At the PW91 level, the TiWSi<sub>4</sub>(110) surface (No. 22) (8.2 Å thick film) shows a density of states within about 0.2 eV of the Fermi level of 0.523 states/eV per atom.
At the DFT (LDA) level, the (0001) surface of hexagonal La2O3 (P-3m1) (12.1 Å film) shows an electron affinity of 1.86 eV. As measured, La2O3 (P-3m1) has an electron affinity of 1.9 eV.